cleavage of the Si–Si bond in the Si cluster model Si(SiH3)F2-SiH3 by aqueous HF2⁻, associative attack at 1 molar etchant, with 3 more water molecules included explicitly by ωB97M-V/SMD//B3LYP-D4 (remark: this method missed its lab check) -> gas-phase electronic energy component of the Gibbs free energy of activation at 25 °C 109.2 kJ mol⁻¹, continuum solvation correction ΔΔG_solv to the free-energy barrier at 25 °C -61.7 kJ mol⁻¹, zero-point correction to the Gibbs free energy barrier at 25 °C 2.1 kJ mol⁻¹, ΔH_therm contribution to ΔG‡(25 °C) -4.7 kJ mol⁻¹, entropy term (-TΔS) of the free energy barrier at 25 °C 11.4 kJ mol⁻¹